{"formula": "Zn3HgSe4", "sg": "Cm", "xc": "r2SCAN", "harmonic average of the effective mass of holes over crystal directions [m0]": 0.259, "Hill shear modulus [GPa]": 23.65, "Hill-averaged Young's modulus [GPa]": 62.71, "mixing enthalpy with respect to P63mc ZnSe and P63mc HgSe [meV atom⁻¹]": 20.36, "Poisson's ratio (Voigt–Reuss–Hill average)": 0.326, "polycrystalline longitudinal sound velocity [km s⁻¹]": 3.881}
{"formula": "Ta8Pt", "sg": "I4/mmm", "case": "neutral platinum-on-tantalum antisite (8-fold site), 27-site supercell", "xc": "HSE06", "density of electronic states g(E) within roughly 0.4 eV on either side of the Fermi level [states/eV per atom]": 0.657}